DFT results

According to WC, a (100)-oriented Mg3Ag2Ga9 surface (C2/m) (12.0 Å thick film) has an electron work function of 3.80 eV.
At the r²SCAN level, a Pb_Ba center in BaSr3O4 (Cmmm) (1-in-4 replacement) shows a lattice parameter a of 7.418 Å, a lattice parameter b of 10.48 Å, a unit-cell parameter c of 3.699 Å, an average bond length at the dopant site (6 nearest neighbors) of 2.645 Å and a change in average atomic volume of -1.250 %.
According to AM05, a neutral Nb vacancy in Rb3NbSeTe3 (R3m) (32-atom cell) has a total magnetic moment per cell of 0.999 μB and a highest spin moment of any atom of 0.152 μB.
At the HISS level, a Vac_Zn^0 center in BeZnS2 (Pna2_1) (periodic cell with 32 atoms) shows a calculated largest spacing between adjacent energy levels near the Fermi level of 4.310 eV, a calculated energy separation between the highest filled and lowest empty states of 0.206 eV, a total magnetic moment per cell of 2 μB and a highest spin moment of any atom of 0.403 μB.
According to GGA-PBEsol, lanthanum disilicate (La2Si2O7) (P4_32_12) (remark: doubtful: two programs disagree under PBEsol) has a conduction-band effective mass of 2.00 m₀.
At the MEAM (force field) level, MnCo5Ni4 (Pmmm) shows a cell volume per atom of 11.1 Å^3/atom.
As measured, undoped Cu2HgGeS4 (high-temperature orthorhombic, Pmn21) has a band gap of 1.6 eV. According to r2SCANh, Ti substituting for Hg in stannite Cu2HgGeS4 (I-42m) (1 in 5) (remark: doubtful) has a calculated largest spacing between adjacent energy levels near the Fermi level of 0.675 eV.
At the r²SCAN level, MgVO3 (Cmcm) shows a net magnetic moment μ of 0.20 μ_B/atom.
At the optPBE-vdW level, Sr2Pt3ZnGe4 (P-4m2) (remark: doubtful: it includes the strain energy of another functional's geometry) shows a formation energy of -0.69 eV/atom.
At the GGA-PBEsol level, PtNi2CuAl4 (P4mm) shows a bulk elastic modulus of 167 GPa.
According to MS0, a Be_Te center in tellurium (Te) (P3_121) (dopant: Be, 5.56%) has a calculated energy separation between the highest filled and lowest empty states of 0.000 eV.
At the LDA level, the (100) surface of SnGeTe2 (Fdd2) (19.4 Å film) shows a calculated min. direct gap of 0.253 eV.